{"formula": "TaC(100)-supported Pd_2 cluster (bare support)", "case": "most stable configuration found, no reaction with the surface", "xc": "DFT-PBEsol", "remark": "the same calculation in r2SCAN+rVV10 missed its lab check", "energy per atom to break the cluster up completely into isolated adatoms on the surface [eV]": 0.31, "adatom detachment energy (one atom, final state an isolated adatom) [eV]": 0.62, "ΔE per atom relative to bulk metal [eV]": 0.42, "E_bind per atom, free-atom reference (positive = stable) [eV]": 4.02}